[HSE06] Ag1 Hf1 Sc1 in Pnma, (110) face, 8.5 Å thick layer: theoretical VBM–CBM gap = 0.00 eV
[HSEsol+SOC] La1 Ru3 Ta2 in P4/mmm, (110) face, 6.6 Å thick layer: theoretical VBM–CBM gap = 0.00 eV
[r²SCAN] Ni1 Pd1 Sn2 in P-3m1, (11-20) face, 8.0 Å thick layer: theoretical VBM–CBM gap = 0.00 eV
[HSE06] N1 O2 Tl1 in P3121, (10-10) face, 15.9 Å thick layer (remark: doubtful: the cells may differ in a second way, such as a distortion that only some of them made, so their differences needn't come from the stated change): theoretical VBM–CBM gap = 3.30 eV
[AM05] K4I3Cl in Pm-3m: theoretical VBM–CBM gap = 4.26 eV
[r²SCAN] AgNi2GaF8 in Cmmm: theoretical VBM–CBM gap = 1.17 eV
[HSE06] Co5 Pt4, thin (110)-oriented layer, roughly 11 Å in thickness, a {100} face of the cubic parent, outermost cobalt substituted with copper: theoretical VBM–CBM gap = 0.00 eV
[HSE06] Cu1 Pd8, thin (110)-oriented layer, roughly 12 Å in thickness, a {100} face of the cubic parent, outermost palladium substituted with gold: theoretical VBM–CBM gap = 0.00 eV